Au2BaSiSe4 in No. 23, Si_{Au}^{0} center, 32 atoms/cell / HSE06 / calculated highest occupied to lowest unoccupied eigenvalue gap: 0.699 eV / total magnetization of the cell: 1 Bohr magnetons / highest spin magnetic moment among all atomic sites: 0.146 Bohr magnetons
C54-TiSi2, potassium dopant on a titanium site, 25% K / r²SCAN / near-Fermi-level density of states (DOS, window half-width ≈ 0.4 eV): 0.474 states/eV per atom
IrRh2Co4 in C2/m, Ni substituting for Rh, 1 in 10 / GGA-PBEsol / lattice constant a: 8.484 Å / b lattice parameter: 2.597 Å / c-axis lattice parameter: 7.578 Å / average nearest-neighbor distance at the 12-coordinate dopant site: 2.538 Å / volume change per atom: -0.760 %
Sn4AgPd in No. 123, In_{Sn} center, 1 out of 16 / PET-OMAD-S (machine-learned potential) / substitution energy: 0.0 eV
(100)-oriented GaIn4Hf2 surface in No. 127, 5.0 Å thick film / r²SCAN / E_vac − E_F: 4.3 eV
(001)-oriented In2Ag3Ca2 surface in No. 12, 6.5 Å thick film / r²SCAN / calculated bandgap: 0.0 eV
ordered RuCl2.5I0.5 in No. 38 / r2SCAN+D3(BJ) / lattice constant a: 5.671 Å / b lattice parameter: 10.69 Å / c-axis lattice parameter: 6.471 Å
ordered In0.25Al0.25Ga0.5P0.75Sb0.25 in No. 6 / GGA-PBEsol / polycrystalline shear modulus in the Voigt-Reuss-Hill approximation: 37.65 GPa / Young's modulus (Voigt–Reuss–Hill average): 95.70 GPa / maximum zone-centre vibrational frequency of the computational cell: 379.7 cm-1 / mixing energy relative to InGa3P3Sb and InAl3P3Sb in the Pm structure: -13.05 meV/atom / isotropic Poisson ratio (VRH): 0.271 / empirical Vickers hardness estimate: 5.685 GPa
(110)-oriented NiPt2CoFe4 surface in No. 99, 5.7 Å thick film / r²SCAN / average nearest-neighbor distance: 2.484 Å / separation of the film's two opposite outermost atomic planes: 4.249 Å / minimum interatomic distance: 2.334 Å
AuYSrSe3 in No. 11 / PET-OMat-S (machine-learned potential) / polycrystalline shear modulus in the Voigt-Reuss-Hill approximation: 16.49 GPa / Young's modulus (Voigt–Reuss–Hill average): 43.90 GPa / isotropic Poisson ratio (VRH): 0.331 / polycrystalline longitudinal sound velocity: 3.196 km s⁻¹ / polycrystalline transverse sound velocity: 1.607 km s⁻¹ / elastic Debye temperature θ_D: 180.1 K
Pt2B in Pnnm, (010) surface, 5.6 Å film / GGA-PBEsol / γ_surf: 2.3 J m-2
Pd2Pt5Fe5 in No. 12 / MS1 / net spin moment: 1.5 Bohr magnetons per atom
Fe6GeSi in P4/mmm, neutral Ge vacancy, 32-atom cell / r²SCAN / near-Fermi-level density of states (DOS, window half-width ≈ 0.4 eV): 0.499 states/eV per atom / degree of spin polarisation around E_F: -20.48 % / total magnetization of the cell: 57.91 Bohr magnetons / highest spin magnetic moment among all atomic sites: 2.568 Bohr magnetons
Sc3RhNi2SiGe2 in Amm2 / LAK (remark: doubtful: it includes the strain energy of another functional's geometry) / mixing energy relative to Sc3RhNi2Ge3 and Sc3RhNi2Si3 in the Amm2 structure: -14.14 meV/atom
AlCu2Co, (11-20) film, ≈8 Å thick, Al → In substitution at the outermost Al sites / r²SCAN (remark: doubtful) / E_vac − E_F: 4.4 eV
L12 ScGa3 in Pm-3m, Zn substituting for Ga, 1 in 24 / PET-MAD-S 1.6 (machine-learned potential) / substitution energy: 0.1 eV
Pt2NiIn4 in R-3m, (10-11) surface, 7.2 Å film / LDA / calculated bandgap: 0.0 eV
YPd3Au4 in Immm, (010) surface, 10.3 Å film / r²SCAN / γ_surf: 1.3 J m-2
InGa3Al3N7 in R3m, neutral Ga vacancy (site 2 of 3), 42-atom cell, from the pure elements / PET-OMat-S (machine-learned potential) / E_form: 7.1 eV
TiPt3Se8 in P-3m1, neutral Ti-on-Pt antisite (site 2 of 2), 36-atom cell / GFN1-xTB (tight binding) / near-Fermi-level density of states (DOS, window half-width ≈ 0.4 eV): 0.892 states/eV per atom
AuNb2 in No. 129 / HISS+SOC / near-Fermi-level density of states (DOS, window half-width ≈ 0.2 eV): 0.563 states/eV per atom
LaAuZn2Ge in I4mm, (100) surface, 8.5 Å film / r2SCAN+SOC / E_vac − E_F: 3.5 eV
Hf3Ti2Se9Te in P3m1, neutral Hf vacancy (site 1 of 3), 45-atom cell / LDA / near-Fermi-level density of states (DOS, window half-width ≈ 0.4 eV): 0.434 states/eV per atom
(001)-oriented CrUO4 surface in No. 14, 8.0 Å thick film / HSE06 / highest spin magnetic moment among all atomic sites: 2.424 Bohr magnetons